When CrMg6 (Fm-3m) is calculated with PET-OMat-S (machine-learned potential) (remark: not the ground state; without LO-TO splitting), the highest Γ-point phonon frequency is 317 cm-1.
We ran MACE-MPA-0 (machine-learned potential) on AgAuEr (I4mm, No. 107) (remark: without LO-TO splitting) and found that its highest Γ-point phonon frequency is 135 cm-1.
We ran HSE on As₂AuCdLa (P3m1, No. 156) (remark: without LO-TO splitting) and found that its highest Γ-point phonon frequency is 174 cm-1.
When BiNi₃ (I4/mmm, No. 139) is calculated with PET-OMat-S (machine-learned potential) (remark: without LO-TO splitting), the highest Γ-point phonon frequency is 197 cm-1.
We ran GGA-PBEsol on HfTiNi2Si2 (R3m) (remark: without LO-TO splitting) and found that its highest Γ-point phonon frequency is 357 cm-1.
When Al₂Cu₂NiPtTa₂ (P4̄m2, No. 115) is calculated with HSE (remark: without LO-TO splitting), the highest Γ-point phonon frequency is 311 cm-1.
We ran GGA-PBEsol on KInSe2 (R-3m) (remark: without LO-TO splitting) and found that its highest Γ-point phonon frequency is 189 cm-1.
When O₂SbTi₃ (P3̄m1, No. 164) is calculated with HISS (remark: without LO-TO splitting), the highest Γ-point phonon frequency is 476 cm-1.